Crystal, Symmetry, Functional, Remark, Formation energy [eV atom⁻¹]
WAlN2, P3m1, MACE-MPA-0 (machine-learned potential), -, -0.7
Cd2SnZnO4, P4mm, MACE-MPA-0 (machine-learned potential), doubtful: it relaxed to a cell whose proportions differ from the given one's by over 8%, -1.1
ZrTa3Si2, Pmc21, DFT (r2SCAN), doubtful: it includes the strain energy of another functional's geometry, -0.6
ordered Ta0.25Nb0.75Bi, C2, DFT-PBEsol, -, 0.3